Computed values

Compound	Symmetry	Case	Method	Result
Bi1 Mn2 O6 Sc1	R3	(0001) plane strained biaxially by -2.4%	DFT (PBE)	largest spin moment on one atom 4.006 μB; energy relative to the unstrained cell 12.72 meV/atom; mean in-plane stress, positive in tension -7.062 GPa
Ti3VO8	C2/m	-	SCAN	largest spin moment on one atom 0.962 μB